First-principles data

r2SCANh predicts that tetragonal AlHg<sub>2</sub>CuSe<sub>4</sub> in #121 has a computed E<sub>g</sub> of 0.82 eV.

GW (G₀W₀@r2SCAN) predicts that monoclinic C<sub>2</sub>H<sub>3</sub>AgClN in #11 (at 3 gigapascals) has a computed E<sub>g</sub> of 5.21 eV.

HSE06 hybrid DFT gives BeZnTe2 in P3m1 (-0.75% biaxial strain in the (0001) plane) a computed E<sub>g</sub> of 2.50 eV.

DFT-LDA gives tetragonal Mg<sub>4</sub>CdO<sub>5</sub> in #119 a computed E<sub>g</sub> of 1.82 eV.